Computed values

| crystal | symmetry | system | functional | result |
|---|---|---|---|---|
| Li<sub>4</sub>HF<sub>3</sub> | Pm-3m, no. 221 | - | LDA | hole mass (harmonic mean over directions) 1.830 m_e; shear modulus (Hill average) 56.38 GPa; Young's modulus (Hill average) 135.4 GPa; elastic constant C11 145.5 GPa; elastic constant C12 40.38 GPa |
| Sc<sub>2</sub>In<sub>2</sub>P<sub>3</sub>F<sub>3</sub> | C2, no. 5 | - | r2SCAN | lattice constant a 11.66 Å; lattice constant b 5.936 Å; lattice constant c 6.816 Å; density 3.830 g/cm³; mean distance to the nearest neighbour 2.265 Å; β of the conventional cell 120.4 ° |
| In7P2As4Sb | R3m | - | r2SCAN | volume 28.6 Å³ per atom |
| Hf<sub>2</sub>Nb<sub>2</sub>WC<sub>5</sub> | R3m, no. 160 | - | PBEsol | energy of formation -0.65 eV per atom |
| K<sub>5</sub>PdAgO<sub>2</sub> | P4/mmm, no. 123 | +2% uniaxial strain along [001] | HSE06 | calculated band gap 0.98 eV |
| WC-type NbN | P-6m2 | +1.5% shear strain between [1-100] and [0001] | r2SCAN | density of states within about 0.2 eV of the Fermi level 0.090 states/eV per atom; energy relative to the unstrained cell 1.748 meV/atom; shear stress 3.400 GPa |
| CoCuSn6 | R-3 | - | optPBE-vdW | energy of formation 0.07 eV per atom |
| P<sub>8</sub>Se<sub>11</sub>O | P1, no. 1 | - | r2SCAN+D3(BJ) | volume 24.4 Å³ per atom |
| Nb6V | R-3 | +0.75% biaxial strain in the (0001) plane | r2SCAN | lattice constant a 12.29 Å; lattice constant c 2.799 Å; density 8.281 g/cm³; mean distance to the nearest neighbour 2.795 Å; shortest distance from Nb to its first shell of neighbours 2.795 Å; longest distance from Nb to its first shell of neighbours 3.329 Å |
| BaCu<sub>2</sub>Si | P6<sub>3</sub>/mmc, no. 194 | - | PET-OMAD-S (machine-learned potential) | elastic constant C44 9.53 GPa; Poisson's ratio (Hill average) 0.306; longitudinal speed of sound in a polycrystal 3.879 km/s; transverse speed of sound in a polycrystal 2.050 km/s; elastic Debye temperature 248.1 K |
| Mg<sub>2</sub>GdCu | I4/mmm, no. 139 | on the lattice of Mg2GdAg | HSE06 | density of states within about 0.4 eV of the Fermi level 0.457 states/eV per atom; shear modulus (Hill average) 9.94 GPa; Young's modulus (Hill average) 27.31 GPa; largest spin moment on one atom 7.417 μB; Poisson's ratio (Hill average) 0.374; longitudinal speed of sound in a polycrystal 3.151 km/s |
| Fe6InSb | P4/mmm | - | HSE12 | density of states within about 0.2 eV of the Fermi level 0.217 states/eV per atom; spin polarisation near the Fermi level -33.97 %; largest spin moment on one atom 3.229 μB |